Task: estimate the ωB97M-V//ωB97X-D3(BJ) result for gaseous PHCl (name: chlorohydridophosphorus).
Answer: phosphorus 3p content of the orbital vacated by vertical electron removal 81 %, chlorine 3p content of the orbital vacated by vertical electron removal 18 % and r_rms of the orbital vacated on vertical ionisation 1.6 Å